Computed values

Cu2CdMgTe4 [I-4m2] by BEEF-vdW (remark: doubtful: it includes the strain energy of another functional's geometry) → formation energy -0.16 eV per atom
Sn4CuPd5 [P4/mmm] by DFT (PBEsol) → formation energy -0.37 eV per atom
HfH2Se2 [C2/m] by HSE06+D3(BJ) (remark: doubtful: it includes the strain energy of another functional's geometry) → formation energy -0.87 eV per atom
SnTa2S2Se4 [P3m1] by DFT-LDA → formation energy -0.63 eV per atom
Pb2H3Br [P-3m1] by PET-OMat-S (machine-learned potential) → formation energy 0.07 eV per atom
InPt2La2 [P4/mbm] by SevenNet-0 (machine-learned potential) → formation energy -1.09 eV per atom
In5N2Sb3 [Imm2] by PET-OMat-S (machine-learned potential) (remark: doubtful: it relaxed to a cell whose proportions differ from the given one's by over 8%) → formation energy 0.13 eV per atom
Sn3Pd2RuMg3 [P-62m] by SCAN (remark: doubtful: it includes the strain energy of another functional's geometry) → formation energy -0.51 eV per atom
TaNbSe5 [Pm] by MACE-MPA-0 (machine-learned potential) → formation energy -0.44 eV per atom
CuPd2Pt [P4/mmm] by hybrid DFT (HSE06) → formation energy -0.13 eV per atom
LaY3As4 [Cmmm] by TM (remark: doubtful: it includes the strain energy of another functional's geometry) → formation energy -1.61 eV per atom
TlNi5P [P4/mmm] by DFT-LDA → formation energy -0.25 eV per atom
Ag3PO4 [P-43m] by PBEsol+D3(BJ) → formation energy -0.95 eV per atom; vs experiment: Ag3PO4 (P-43n): formation enthalpy = -988.31 kJ/mol
AlNi3Y2Ge4 [P-4m2] by AM05 (remark: doubtful: it includes the strain energy of another functional's geometry) → formation energy -0.73 eV per atom
AlZnRh2Fe2Ti2 [P-4m2] by RPA@r2SCAN (remark: doubtful: it includes the strain energy of another functional's geometry) → formation energy -0.56 eV per atom
Zn2Rh3Lu3Mg [Amm2] by SCAN+rVV10 (remark: doubtful: it includes the strain energy of another functional's geometry) → formation energy -0.77 eV per atom
ScZr5Co6 [Immm], spins ferromagnetic by DFT (r2SCAN) (remark: doubtful: it includes the strain energy of another functional's geometry) → formation energy -0.34 eV per atom
Co2ZrP2 [I4/mmm] by WC → formation energy -1.03 eV per atom
Hf3Nb3N4O6 [Amm2] by MS-B86bl (remark: doubtful: it includes the strain energy of another functional's geometry) → formation energy -2.08 eV per atom
K2Mg2SbBi [I-4m2] by DFT (r2SCAN) → formation energy -0.68 eV per atom
MoZrPtSe6 [P3m1] by hybrid DFT (HSE06) (remark: doubtful: it includes the strain energy of another functional's geometry) → formation energy -0.75 eV per atom
In6NP4As [P3m1] by BEEF-vdW → formation energy -0.07 eV per atom
CrW5Ta [Fmm2] by MACE-MPA-0 (machine-learned potential) → formation energy 0.01 eV per atom
Y4Sb3S [Pmm2] by PET-OMAD-S (machine-learned potential) → formation energy -1.31 eV per atom
AuRh [I41/amd] by MACE-MPA-0 (machine-learned potential) → formation energy 0.19 eV per atom
Mg2STe [R3m] by SevenNet-l3i5 (machine-learned potential) → formation energy -1.09 eV per atom
C20H8Se2 [P21/c] by DFT-LDA (remark: doubtful: it includes the strain energy of another functional's geometry) → formation energy 0.21 eV per atom
Mg5Cu [P4/mmm] by hybrid DFT (HSE06) (remark: doubtful: it includes the strain energy of another functional's geometry) → formation energy -0.01 eV per atom
Fe2TeSeS2 [Pm] by LAK (remark: doubtful: it includes the strain energy of another functional's geometry) → formation energy 0.00 eV per atom
Pt9Nb2Mg [P4/mmm] by SevenNet-l3i5 (machine-learned potential) → formation energy -0.64 eV per atom
MnCaNa2P2O8 [P-3m1] by DFT (PBEsol) → formation energy -2.38 eV per atom
SrMg2Au2In2 [R-3m] by DFT (PBEsol) → formation energy -0.44 eV per atom